Computed values

Pt (Fm-3m) | BLYP | density of states within about 0.4 eV of the Fermi level: 1.526 states/eV per atom
SrZn2InGa(100) slab (I4mm), slab thickness = 6.6 Å | DFT-HSE06 | work function: 3.58 eV
CsLiTlBi(11-20) slab (R3m), slab thickness = 4.9 Å | HSE12 | calculated band gap: 1.57 eV
LaTaO4 (Cmc21), Rh substituting for Ta, 12.5% Rh | DFT-r2SCAN | net spin moment of the cell: 2 μB | largest spin moment on one atom: 0.926 μB
Pd3Al (P4/mbm), neutral palladium monovacancy (site 2 of 3), Al-rich environment, 32 atoms per supercell | DFT (LDA) (remark: doubtful: a label or description may not fit the structure that was computed) | defect formation energy: 0.77 eV
ZnCd5S5Se (P2) | PET-OMAD-S (machine-learned potential) | bulk modulus: 61 GPa
ScPd7As2 (I4/mmm) | PET-OMat-S (machine-learned potential) | shear modulus (Hill average): 42.47 GPa | Young's modulus (Hill average): 115.3 GPa | elastic constant C11: 179.8 GPa | elastic constant C12: 107.8 GPa | elastic constant C13: 117.8 GPa | elastic constant C33: 171.8 GPa
ScPt9Sn2 (P4/mmm), neutral platinum monovacancy (site 3 of 4), 24-site supercell, all Δμ = 0 relative to the elemental phases | DFT-PBEsol | defect formation energy: 1.18 eV
La5Ag4Sn(101) slab (P4/mmm), slab thickness = 14.6 Å | DFT-r2SCAN | mean distance to the nearest neighbour: 3.156 Å | distance between the film's outermost nuclei: 13.90 Å | shortest distance between two atoms: 2.848 Å
RhSeSO8 (Cm) | rev-vdW-DF2 | volume: 13.7 Å³ per atom
InGa3N4 (I-42m), (100) surface, 6.9 Å film | HISS | electron affinity: 4.65 eV
RaO (radium oxide) (P63/mmc), (11-20)-oriented surface, slab thickness = 3.9 Å | DFT-HSE06 | calculated band gap: 1.90 eV
stannite-type copper zinc silicon selenide, gallium substitutional on zinc, 1 in every 4 substituted | DFT-HSE06 | calculated widest gap near the Fermi level: 0.835 eV | calculated gap between filled and empty levels: 0.000 eV [lab value: undoped Cu2ZnSiSe4 (orthorhombic, wurtzite-derived, Pmn21): band gap 2.2 eV]
Al4AsSb3 (P3m1) | DFT-HSE06 | calculated widest gap near the Fermi level: 0.996 eV | calculated gap between filled and empty levels: 0.996 eV
LaNiGa3 (I4mm), tin substitutional on gallium (6-fold site), 1 in every 15 substituted | r²SCAN+SOC | density of states within about 0.4 eV of the Fermi level: 0.437 states/eV per atom
La4AsTe3(10-10) slab (R-3m), slab thickness = 6.4 Å | SG4 | work function: 2.79 eV
Sc3PdO(110) slab (Cmcm), slab thickness = 9.5 Å | SevenNet-l3i5 (machine-learned potential) | surface energy: 0.68 J/m²
In4AlP2Sb3(100) slab (C2), slab thickness = 9.7 Å | HSE12s+SOC | electron affinity: 3.25 eV
Sc4AsSbBi2 (P2/m), neutral bismuth monovacancy (site 2 of 2), 32 atoms per supercell | DFT-r2SCAN | mean outward shift of the defect site's first shell of neighbours: -0.013 Å | largest shift of a host atom: 0.048 Å
SrCrO4 (I41/a) | r²SCAN+rVV10 | energy of formation: -2.59 eV per atom [lab value: SrCrO4 (monoclinic, P21/c): formation enthalpy -1435 kJ/mol, or -2.479 eV/atom]
MgPd2Ga(110) slab (Fm-3m), slab thickness = 4.4 Å | DFT-PBEsol | surface energy: 1.16 J/m²
SrMg4Ga2 (Cmmm) | DFT-r2SCAN | density of states within about 0.2 eV of the Fermi level: 0.391 states/eV per atom
CsBeBr3 (Cmc21), Te substituting for Br (next to 2 Be), 1 in 18 | GAM | net spin moment of the cell: 1 μB | largest spin moment on one atom: 0.403 μB
BaAgSbSe3 (P21/m), Mg substituting for Sb, 1 in 4 | PBEsol+D3(BJ) (remark: doubtful: it includes the strain energy of another functional's geometry) | substitution energy: -1.51 eV